At the TASK level, thallium hexafluoroantimonate (space group C2/m) shows a computed VBM–CBM gap of 5.8 eV.